Simulation summary

Ru8Si [I4/mmm, no. 139], under uniaxial strain of -1.2% in the [110] direction; DFT (r2SCAN); unit-cell parameter a: 7.986 Å; cell parameter along the c axis: 3.788 Å; calculated density: 11.50 g cm⁻³; mean nearest-neighbour (NN) spacing: 2.609 Å; shortest bond length from Ru to its first coordination sphere: 2.593 Å; maximum first-shell bond length around ruthenium: 2.726 Å
Cd3Hg2ZnTe6 [P3m1]; DFT (PBEsol); G_H: 14.67 GPa; VRH Young's modulus: 39.48 GPa; elastic stiffness constant C11: 62.30 GPa; elastic stiffness constant C12: 34.91 GPa; elastic stiffness constant C13: 28.31 GPa; elastic stiffness constant C33: 77.01 GPa
InRuZrSc [P4mm, no. 99]; hybrid DFT (HSE06); calculated VBM–CBM gap: 0.00 eV
CsMg2Cd2As3 [P4mm]; rSCAN (remark: doubtful: it includes the strain energy of another functional's geometry); total-energy difference E − E_P-4m2: 7.45 meV atom⁻¹
GaNa3I4 [I4/mmm, no. 139]; PET-OMat-S (machine-learned potential); formation energy: -1.15 eV atom⁻¹
Zn2CdSeTe2 [P3m1, no. 156], under uniaxial strain of -0.75% in the [11-20] direction; TPSSh; calculated VBM–CBM gap: 0.87 eV
SrPbTe2 [P4/mmm], on the lattice of CaPbTe2; GW (G₀W₀@PBEsol); calculated direct band gap: 1.443 eV
Cu6Sn [R-3m], +2.25% biaxial strain in the (10-10) plane; DFT (PBEsol); density of electronic states g(E) within roughly 0.2 eV on either side of the Fermi level: 0.299 states/eV per atom; strain energy E_s: 2.958 meV atom⁻¹; ⟨σ_∥⟩ (tension positive): 1.600 GPa
CuCo7 [Imm2, no. 44]; EAM (force field); V/N: 11.2 A^3/atom
C6Cl2N2S4 [P2_1/c, no. 14], 8 GPa; HISS; calculated direct band gap: 1.277 eV
Co4Pd3Ir [Immm]; DFT (PBEsol); degree of spin polarisation around E_F: -38.09 %; largest local spin magnetic moment μ_spin: 1.833 μ_B
Zr2PbB [R-3m]; TASK; density of electronic states g(E) within roughly 0.2 eV on either side of the Fermi level: 0.269 states/eV per atom; average Fermi velocity: 7.019 10⁵ m/s
platinum dinitride (PtN2) [Pa-3, no. 205], +1.6% biaxial (001) strain at constant perpendicular cell length; hybrid DFT (HSE06); calculated direct band gap: 2.477 eV; m_h* (harmonic average over directions): 0.259 m_0; strain energy E_s: 13.18 meV atom⁻¹; ⟨σ_∥⟩ (tension positive): 13.83 GPa
AlCo2Mn [P4_2/mmc, no. 131]; DFT (PBEsol); net magnetic moment μ: 1.01 μB per atom; vs lab value: AlCo2Mn (phase not stated): saturation moment per atom 0.99 μB (5 K, SQUID magnetometry)
PbMoTiC [P6_3mc, no. 186]; r2SCAN+SOC; formation energy: -0.34 eV atom⁻¹
Y3O [P6_322, no. 182]; SevenNet-l3i5 (machine-learned potential); bulk modulus: 89 GPa
Ru2SrS6 [P-31m, no. 162]; PET-OMAD-S (machine-learned potential); G_H: 55.18 GPa; VRH Young's modulus: 138.3 GPa; elastic stiffness constant C11: 227.2 GPa; elastic stiffness constant C12: 162.5 GPa; elastic stiffness constant C13: -5.06 GPa; elastic stiffness constant C33: 159.4 GPa
MnCrW2 [Fm-3m, no. 225], lattice parameters set to V2CrMn values; DFT (r2SCAN); mean nearest-neighbour (NN) spacing: 2.489 Å; average distance from the W site to its 8 nearest neighbors: 2.489 Å
Co2Fe13 [C2/m, no. 12]; DFT (r2SCAN); calculated VBM–CBM gap: 0.00 eV
Nb2Ni [Fmmm], on the lattice of Nb2Pd; HISS; density of electronic states g(E) within roughly 0.2 eV on either side of the Fermi level: 0.657 states/eV per atom; average Fermi velocity: 5.536 10⁵ m/s
body-centered cubic trisilver phosphate, (001) plane strained biaxially by +1.5%; DFT (r2SCAN); median of the energy distribution of optical transitions: 8.199 eV; strain energy E_s: 1.626 meV atom⁻¹; ⟨σ_∥⟩ (tension positive): 1.435 GPa
SnGaNi12Fe2 [I4/mmm, no. 139]; DFT (PBEsol); density of electronic states g(E) within roughly 0.4 eV on either side of the Fermi level: 0.793 states/eV per atom; degree of spin polarisation around E_F: -34.68 %; largest local spin magnetic moment μ_spin: 2.857 μ_B
CrSb3Se6S2 [C2/m, no. 12]; r2SCAN+rVV10; calculated VBM–CBM gap: 0.00 eV
Fe5Hf [F-43m, no. 216]; PET-OMat-S (machine-learned potential); G_H: 69.04 GPa; VRH Young's modulus: 181.0 GPa; elastic stiffness constant C11: 240.2 GPa; elastic stiffness constant C12: 119.3 GPa; elastic stiffness constant C44: 75.48 GPa; ν_H: 0.311